We ran r²SCAN+rVV10 on an isolated slab with 5 metal-atom layers built from bulk ferroelectric Pca21 HfO2 in the (111) orientation (polar axis along c, 5 H2O adsorbed on each surface per 45 Å² cell) (remark: not checked against measurements) and found that its cation interlayer distance d_1,2, counted from the positive polar face is 2.968 Å, its cation interlayer distance d_2,3, counted from the positive polar face is 2.963 Å, its cation interlayer distance d_3,4, counted from the positive polar face is 2.959 Å and its cation interlayer distance d_4,5, counted from the positive polar face is 2.953 Å.
When an isolated slab with 8 metal-atom layers built from bulk P21/c ZrO2 in the (111) orientation (H2O coverage of 4 per 49 Å² on each side) is calculated with r²SCAN+rVV10 (remark: not checked against measurements), the out-of-plane distance between metal-ion layers 1 and 2, numbered from each free surface and averaged over the two is 2.844 Å, the out-of-plane distance between metal-ion layers 2 and 3, numbered from each free surface and averaged over the two is 2.843 Å, the out-of-plane distance between metal-ion layers 3 and 4, numbered from each free surface and averaged over the two is 2.840 Å and the out-of-plane distance between metal-ion layers 4 and 5, numbered from each free surface and averaged over the two is 2.841 Å.
When a free-standing (110) film of 8 cation layers cut from polar orthorhombic (Pca21) Hf0.5Zr0.5O2 (polar axis c, Hf and Zr in alternate planes, at -3% biaxial strain, bare) is calculated with r²SCAN+rVV10 (remark: not checked against measurements; it may have no barrier to the lower form; only metastable), the out-of-plane distance between metal-ion layers 1 and 2, numbered from each free surface and averaged over the two is 1.399 Å, the out-of-plane distance between metal-ion layers 2 and 3, numbered from each free surface and averaged over the two is 2.206 Å, the out-of-plane distance between metal-ion layers 3 and 4, numbered from each free surface and averaged over the two is 1.576 Å and the out-of-plane distance between metal-ion layers 4 and 5, numbered from each free surface and averaged over the two is 2.114 Å.
We ran r²SCAN+rVV10 on a self-standing TiO2(100) film of 6 cationic layers derived from the bulk brookite structure (H2O adsorbed on both surfaces at 1 per 28 Å² each, indexed to lattice parameters 9.2, 5.4 and 5.1 Å) (remark: not checked against measurements) and found that its out-of-plane distance between metal-ion layers 1 and 2, numbered from each free surface and averaged over the two is 2.310 Å, its out-of-plane distance between metal-ion layers 2 and 3, numbered from each free surface and averaged over the two is 2.218 Å and its out-of-plane distance between metal-ion layers 3 and 4, numbered from each free surface and averaged over the two is 2.346 Å.